Formula  Case  Functional  Remark  1σ width of the Ga 2p core-level shift (CLS) distribution for the 20 sites where that species is Ga [eV]  1σ width of the In 3d core-level shift (CLS) distribution for the 12 sites where that species is In [eV]
amorphous In-Ga oxide (In:Ga = 1:1)  nearest metal to an H on metal at interstitial H (charge -1)  LAK ΔSCF on r2SCAN geometries  not checked against measurements; a learned potential made the glass; some sites include a lasting rearrangement of the glass; most sites probably have a lower form  0.21  0.34